Calculated properties

Zn₂CoCl₆ (space group C2/c, no. 15) by r2SCAN+U+rVV10 shifted to the HSE06 gap -> refractive index at long wavelengths 1.75, electronic permittivity 3.05, refractive index at 589 nm 1.77, birefringence at long wavelengths 0.024, birefringence at 589 nm 0.025, Abbe number 39
Sb2S3 (space group P21/c) by r2SCAN+rVV10 shifted to the HSE06 gap -> refractive index at long wavelengths 2.89, electronic permittivity 8.37, refractive index at 589 nm 3.24, birefringence at long wavelengths 0.290, birefringence at 589 nm 0.368, onset of direct absorption at 1 per μm 2.45 eV [measured: Sb2S3 (amorphous): refractive index 3.148 (at 633 nm, ellipsometry); Sb2S3 (orthorhombic, Pnma): electronic permittivity 7.2 (in the basal plane); Sb2S3 (stibnite, Pnma): size of the birefringence 0.37 (single crystal, at 431 nm, difference of two measured principal indices)]
Cs₂Tl₂ZnF₆ (space group C2/m, no. 12) by r2SCAN shifted to the HSE06 gap -> refractive index at long wavelengths 1.63, electronic permittivity 2.67, refractive index at 589 nm 1.66, birefringence at long wavelengths 0.015, birefringence at 589 nm 0.012, Abbe number 34
EuMnOSe (space group Cmc2₁, no. 36) by r2SCAN shifted to the HSE06 gap -> refractive index at long wavelengths 2.48, electronic permittivity 6.17, refractive index at 589 nm 2.91, birefringence at long wavelengths 0.036, birefringence at 589 nm 0.272, onset of direct absorption at 1 per μm 1.87 eV
CaS (space group P6₃/mmc, no. 194) by r2SCAN shifted to the HSE06 gap -> refractive index at long wavelengths 2.11, electronic permittivity 4.44, refractive index at 589 nm 2.18, birefringence at long wavelengths 0.034, birefringence at 589 nm 0.034, Abbe number 21
Cs4MnGe3Br12 (space group Im-3m) by r2SCAN+U+rVV10 shifted to the HSE06 gap -> refractive index at long wavelengths 2.33, electronic permittivity 5.42, refractive index at 589 nm 2.86, onset of direct absorption at 1 per μm 2.13 eV, calculated onset above band gap 0.02 eV, onset of direct absorption at 10 per μm 2.44 eV
Na₂CeGeTe₄ (space group P2/m, no. 10) by r2SCAN+rVV10 shifted to the HSE06 gap -> refractive index at long wavelengths 3.31, electronic permittivity 11.0, refractive index at 589 nm 3.20, birefringence at long wavelengths 0.611, birefringence at 589 nm 0.312, onset of direct absorption at 1 per μm 0.93 eV
Tl₂NdSmS₄ (space group P2/m, no. 10) by r2SCAN+rVV10 shifted to the HSE06 gap -> refractive index at long wavelengths 2.58, electronic permittivity 6.67, refractive index at 589 nm 2.77, birefringence at long wavelengths 0.037, birefringence at 589 nm 0.048, onset of direct absorption at 1 per μm 3.02 eV
FrRbTl2Cl8 (space group I-4) by r2SCAN+rVV10 shifted to the HSE06 gap -> refractive index at long wavelengths 1.74, electronic permittivity 3.04, refractive index at 589 nm 1.79, birefringence at long wavelengths 0.016, birefringence at 589 nm 0.018, Abbe number 21
AgBiP2O7 (space group P21/c) by r2SCAN shifted to the HSE06 gap -> refractive index at long wavelengths 1.82, electronic permittivity 3.32, refractive index at 589 nm 1.85, birefringence at long wavelengths 0.018, birefringence at 589 nm 0.018, Abbe number 43
TlCoNbS₃ (space group P2₁/m, no. 11) by r2SCAN shifted to the HSE06 gap -> refractive index at long wavelengths 3.63, electronic permittivity 13.2, refractive index at 589 nm 3.67, birefringence at long wavelengths 0.672, birefringence at 589 nm 0.777, onset of direct absorption at 1 per μm 1.02 eV
Sr4SbTe2Br (space group I4/mmm) by r2SCAN+rVV10 shifted to the HSE06 gap -> refractive index at long wavelengths 2.42, electronic permittivity 5.86, refractive index at 589 nm 2.77, birefringence at long wavelengths 0.044, birefringence at 589 nm 0.009, onset of direct absorption at 1 per μm 1.77 eV
Rb₃K₂NpS₆ (space group C2/m, no. 12) by r2SCAN shifted to the HSE06 gap + SOC -> refractive index at long wavelengths 2.17, electronic permittivity 4.70, refractive index at 589 nm 2.29, birefringence at long wavelengths 0.025, birefringence at 589 nm 0.029, onset of direct absorption at 1 per μm 1.71 eV
Li₄Sm₃DyTe₈ (space group R3̄m, no. 166) by r2SCAN+rVV10 shifted to the HSE06 gap -> refractive index at long wavelengths 2.80, electronic permittivity 7.85, refractive index at 589 nm 3.26, birefringence at long wavelengths 0.130, birefringence at 589 nm 0.268, onset of direct absorption at 1 per μm 2.64 eV
Y2(CN2)NI (space group Cmmm) by r2SCAN shifted to the HSE06 gap -> refractive index at long wavelengths 2.28, electronic permittivity 5.20, refractive index at 589 nm 2.37, birefringence at long wavelengths 0.153, birefringence at 589 nm 0.167, Abbe number 20
Tl₃Zn₂F₇ (space group I4/mmm, no. 139) by r2SCAN shifted to the HSE06 gap -> refractive index at long wavelengths 1.85, electronic permittivity 3.42, refractive index at 589 nm 1.89, birefringence at long wavelengths 0.005, birefringence at 589 nm 0.006, Abbe number 28